Simulation summary

Crystal & Space group & System & Theory & Remark & Result \\
\hline
tetragonal CoAgZn$_{2}$ & P4/mmm & (001)-plane biaxial strain: +0.5% & WC & doubtful & DOS within ~0.2 eV of E$_{F}$ 0.498 states/eV per atom \\
BaHgF4 & R-3m & - & WC & - & atomic volume 17 Å3/atom \\
TaSi2 & Fm-3m & - & PW91 & doubtful & DOS within ~0.2 eV of E$_{F}$ 0.789 states/eV per atom; average electron speed at the Fermi level 5.438 10⁵ m/s \\
WMoS$_{2}$Te$_{2}$ & - & 2D sheet & MS2 & doubtful & E$_{vac}$ − E$_{VBM}$ 5.2 eV \\
orthorhombic Ta$_{3}$As$_{5}$ & Pmmm & - & PBEsol & - & DOS within ~0.2 eV of E$_{F}$ 0.556 states/eV per atom \\
monoclinic PtNiCo$_{2}$ & C2/m & - & PBEsol & - & DOS within ~0.2 eV of E$_{F}$ 1.060 states/eV per atom; average electron speed at the Fermi level 2.956 10⁵ m/s; spin polarization near E$_{F}$ -67.43 %; largest on-site spin moment 1.748 μ_B; orientationally averaged unscreened plasma frequency 5.842 eV; direction-averaged ρλ 7.050 10⁻¹⁶ Ω m² \\
PbSrHf₂O₆ & No. 38 & in the BaSrHf₂O₆ lattice & PBE & - & mean nearest-neighbour distance 2.151 Å; ⟨d$_{NN}$⟩ (Pb site, 12-fold coordination) 2.998 Å \\
orthorhombic SnSi$_{2}$Ge$_{3}$ & Imm2 & -3% strain along the [010] axis, no transverse cell relaxation & HSE06 & - & computed E$_{g}$ 0.7 eV \\
trigonal Sn$_{3}$SeTe$_{2}$ & P$\bar{3}$m1 & constrained to the Pb$_{3}$SeTe$_{2}$ lattice & PBEsol & - & modulus of rigidity (Hill average) 26.34 GPa; Hill Young's modulus E$_{H}$ 63.30 GPa; C$_{11}$ 68.70 GPa; C$_{12}$ 14.62 GPa; C$_{13}$ 23.60 GPa; C$_{33}$ 57.38 GPa \\
trigonal GaAl$_{2}$B$_{3}$N$_{6}$ & P3m1 & - & r2SCAN & without LO-TO splitting & highest Γ-point phonon frequency 1228 1/cm \\
tetragonal La$_{2}$GaAlO$_{6}$ & P4/mbm & - & PBEsol & - & m$_{h}$* (harmonic average over directions) 1.450 m0; energy relative to the I4/m ordering 1.641 meV atom⁻¹ \\
rhombohedral Sn$_{2}$Pb$_{3}$Ge$_{5}$ & R3m & - & r2SCAN & - & electronic DOS g(E$_{F}$) 0.078 states/eV per atom \\